InSe3 (indium selenide) in P1, #1, sheet, 2 layers by r2SCAN+D3(BJ) (remark: doubtful) -> ionization energy 5.0 eV
Hf2TiTe6 (hafnium titanium telluride) in P-3m1, #164 by r2SCAN+D3(BJ) -> electronic density of states near the Fermi level (within about 0.4 eV) 0.315 states/eV per atom
InGa3TeSe3 in Cm by DFT-LDA -> electron band mass 0.10 m_e
ScPd2Sn intermetallic in P63/mmc, #194 by DFT (PBEsol) -> electronic density of states near the Fermi level (within about 0.2 eV) 0.494 states/eV per atom, arithmetic mean of the Voigt and Reuss shear moduli 44.02 GPa, polycrystalline Young's modulus (Hill) 119.0 GPa, C11 221.5 GPa, C12 106.8 GPa, C13 90.72 GPa